{"formula": "OH/H-terminated Si(100)-(2×1) (one of each per dimer, all OH on the same side of the dimer row)", "case": "band of the O-H stretch of OH bonded to Si (one mode per cell) at the reacting site after the step O-H* + HfCl4 → O-HfCl3* + HCl, simulation cell of 1.2 nm²", "xc": "DFT-PBEsol", "remark": "not checked against measurements; the product may have lower forms; rough, from few k-points", "IR intensity per cell summed over both in-plane directions [km/mol]": 28}
{"formula": "α-cristobalite SiO2(101) surface with 4.9 single silanol groups per nm²", "case": "band of the O-H stretch of hydrogen-bonded OH bonded to Si (the lower in wavenumber of 2 such; one mode per cell) at the reacting site before the step O-Hf(C5H5)(NMe2)2* → O-HfH(C5H5)(NMe2)* + MeN=CH2 (earlier: HfCp(NMe2)3 binds at O-H and loses NMe2 as HNMe2), simulation cell of 1.6 nm²", "xc": "rev-vdW-DF2", "remark": "not checked against measurements", "IR intensity per cell with the field normal to the surface [km/mol]": 910}